We ran r2SCAN on the barium magnesium zinc silicide BaMgZn2Si2 in P-3m1 and found that its average interband dielectric loss factor ε″ over the 800–2500 nm band is 15.
We ran r2SCAN on Ca4IrSn intermetallic in C2/c and found that its average interband dielectric loss factor ε″ over the 800–2500 nm band is 21.
When the calcium palladium antimonide CaPdSb in Pnma is calculated with r2SCAN, the average interband dielectric loss factor ε″ over the 800–2500 nm band is 14.
We ran r2SCAN on the lanthanum ruthenium iridium silicide LaRuIrSi2 in I-4m2 and found that its average interband dielectric loss factor ε″ over the 800–2500 nm band is 18.
When the scandium manganese boride ScMnB4 in P6/mmm is calculated with r2SCAN, the average interband dielectric loss factor ε″ over the 800–2500 nm band is 19.
We ran r2SCAN on Pt2AgIn in Cmmm and found that its average interband dielectric loss factor ε″ over the 800–2500 nm band is 19.
When Ti2MnCo intermetallic in P4/mmm is calculated with r2SCAN, the average interband dielectric loss factor ε″ over the 800–2500 nm band is 23.
When Mg2Pd2Pt3 intermetallic in C2/m is calculated with r2SCAN, the average interband dielectric loss factor ε″ over the 800–2500 nm band is 50.
We ran r2SCAN on Hf5MoRu4 in P4/mmm and found that its average interband dielectric loss factor ε″ over the 800–2500 nm band is 26.
When V4Rh4Ir5 in I4/m is calculated with r2SCAN, the average interband dielectric loss factor ε″ over the 800–2500 nm band is 75.
We ran r2SCAN on the lanthanum rhodium zinc phosphide La2Rh3ZnP4 in P-4m2 and found that its average interband dielectric loss factor ε″ over the 800–2500 nm band is 23.
We ran r2SCAN on the hafnium titanium nitride HfTi3N2 in Amm2 and found that its average interband dielectric loss factor ε″ over the 800–2500 nm band is 24.
We ran r2SCAN on Ba2AlSi in Amm2 and found that its average interband dielectric loss factor ε″ over the 800–2500 nm band is 13.
We ran r²SCAN+rVV10 on SrPt3Bi3 intermetallic in P63/m and found that its average interband dielectric loss factor ε″ over the 800–2500 nm band is 30.
When ZrAuGaAl intermetallic in Pmmm is calculated with r2SCAN, the average interband dielectric loss factor ε″ over the 800–2500 nm band is 23.
When Ni2CuGa2 intermetallic in P4/mbm is calculated with r2SCAN, the average interband dielectric loss factor ε″ over the 800–2500 nm band is 21.
We ran r2SCAN on the calcium gallium germanide Ca3Ga3Ge2 in Cmcm and found that its average interband dielectric loss factor ε″ over the 800–2500 nm band is 18.
We ran r2SCAN on TaIr2 intermetallic in Cmmm and found that its average interband dielectric loss factor ε″ over the 800–2500 nm band is 29.
We ran r2SCAN on Hf2ZnGa3 intermetallic in Cmmm and found that its average interband dielectric loss factor ε″ over the 800–2500 nm band is 22.
We ran r2SCAN on Mg3TaRh4 intermetallic in Pmmm and found that its average interband dielectric loss factor ε″ over the 800–2500 nm band is 34.
When SrCu2Bi2 intermetallic in P21/m is calculated with r²SCAN+rVV10, the average interband dielectric loss factor ε″ over the 800–2500 nm band is 20.
When the titanium molybdenum cobalt phosphide TiMo2CoP4 in P-3m1 is calculated with r2SCAN, the average interband dielectric loss factor ε″ over the 800–2500 nm band is 25.
We ran r2SCAN on MgPtAuZn intermetallic in I-4m2 and found that its average interband dielectric loss factor ε″ over the 800–2500 nm band is 25.
We ran r2SCAN on the lanthanum ruthenium iridium arsenide La2RuIr3As4 in P-4m2 and found that its average interband dielectric loss factor ε″ over the 800–2500 nm band is 23.
We ran r2SCAN on YV6Ge6 in P6/mmm and found that its average interband dielectric loss factor ε″ over the 800–2500 nm band is 43.
When Ba3Pd2Sn3 intermetallic in Cmcm is calculated with r2SCAN, the average interband dielectric loss factor ε″ over the 800–2500 nm band is 21.
We ran r2SCAN on MnRh4Ga5 in P4/mmm and found that its average interband dielectric loss factor ε″ over the 800–2500 nm band is 34.
We ran r2SCAN on BaPd2Au intermetallic in R-3m and found that its average interband dielectric loss factor ε″ over the 800–2500 nm band is 8.6.
We ran r2SCAN on the tantalum nickel phosphide Ta4NiP in I422 and found that its average interband dielectric loss factor ε″ over the 800–2500 nm band is 40.
When Ti2AuAl3 in P63/mmc is calculated with r2SCAN, the average interband dielectric loss factor ε″ over the 800–2500 nm band is 36.
We ran r2SCAN on Sc2CoCu intermetallic in P4/mmm and found that its average interband dielectric loss factor ε″ over the 800–2500 nm band is 28.
We ran r2SCAN on the calcium hafnium platinum phosphide Ca2HfPt7P3 in I-4m2 and found that its average interband dielectric loss factor ε″ over the 800–2500 nm band is 28.